SCAN predicts that Cr3Ge (P63/mmc) has a theoretical band gap of 0.00 eV. Experiment gives Cr3Ge (A15, Pm-3n) a band gap of 0 eV (a metal, no gap).